reaction of H₃PO₄ with the Si(OH)₂O(SiH₂O) ring (a cluster representing strained SiO₂) in water that breaks the Si–O bond of Si(OH)₂-O, microsolvated by 3 extra waters, 1 mol/L etchant, associative route by LC-ωPBE-D3(BJ)/SMD//B3LYP-D4 (remark: this method missed its lab check) -> ΔG(INT) vs. separated reactants (adduct, 25 °C) -6.6 kJ mol⁻¹
AlTi₂C (space group P6₃/mmc), (10-10) surface, MAX-phase structure, 15.9 Å slab, relaxed in the 1×1 cell, a corrugated cut whose sides interlock by 0.88 Å, with Al outermost on both sides, for the outermost Al atom by r2SCAN (remark: r2SCAN probably overstates the clean faces' magnetism) -> outward relaxation relative to the bulk-terminated position -0.42 Å, in-plane displacement from the bulk position 0.00 Å, Bader charge -0.70 e, shortest Al-Ti interatomic distance 2.81 Å
uncovered (110) face of tantalum, surface Ta atom (bonded to 10 Ta, and to S of the adsorbate; 0.1 Å above the adsorbate-free surface's top heavy atom; one of 2 alike) beside intact adsorbed EtSH, adsorbed at a surface density of 0.81 × 10¹⁴ per cm² by PBEsol ΔSCF on r²SCAN+rVV10 geometries (remark: its lab check passed, but had no case like this; at best metastable, as a reacted form is lower) -> E_B(Ta 4f7/2) (E_F = 0, calibrated to one experimental line) 21.93 eV, Ta 4f7/2 relative binding energy (substrate line set to zero) 0.37 eV
gas-phase dissociation Cu(OH)(iPr-amd) → Cu(iPr-amd) + OH, iPr-amd: N,N'-diisopropylacetamidinato by B2GP-PLYP-D3(BJ)//ωB97X-D3(BJ) (remark: not checked against measurements) -> bond dissociation energy (BDE) at 0 K 2.61 eV
O_i near the o-Hf₀.₅Zr₀.₅O₂(100)/a-Al₂O₃ interface, 0.6 Å into the orthorhombic Hf0.5Zr0.5O2 from interface 1, bonded to 1 Al + 1 Hf + 1 O + 1 Zr at charge +2, bonded to 1 Al + 1 Hf + 1 Zr at charge -2 by HSE06 (remark: one site in one model; a metastable level; this method missed its lab check) -> defect charge transition energy (+1/0) above the valence band edge of orthorhombic Hf₀.₅Zr₀.₅O₂ 0.94 eV, adiabatic (+1/0) trap level below the orthorhombic Hf₀.₅Zr₀.₅O₂ conduction band 4.62 eV, E(+1/0) − E_V, with E_V of amorphous Al₂O₃ 0.62 eV, (+1/0) charge transition level below the CBM of amorphous Al₂O₃ 4.82 eV
β phase of the clean GaAs(001)-c(4×4) surface, reaction NH3(g) → NH2* + H* (dissociative adsorption) at the two atoms of one dimer (bare As and bare As), mid-block dimer, 1.28 nm² periodic cell by RPBE//r²SCAN+rVV10 (remark: r2SCAN+rVV10 missed its lab check on barriers) -> activation barrier from the adsorbed state 2.41 eV, saddle-point energy relative to the separated reactants 2.43 eV
gaseous IrBr, name: iridium monobromide by binary-encounter-Bethe (BEB) theory on Hartree-Fock orbitals with an ωB97M-V threshold (remark: not checked against measurements) -> electron-impact total ionization cross section (TICS) at 10 eV 0.177 Å², electron-impact total ionization cross section (TICS) at 12 eV 1.04 Å²
c-In₂O₃, Ga_In–N_O complex, charge 0, C1 symmetry, atom: the defect's N, with 1 Ga, 3 In and 1 O as neighbours by HSE06 at r²SCAN's lattice -> Einstein wavenumber ν̃_E in the stiffest direction with the remaining atoms held fixed 566 1/cm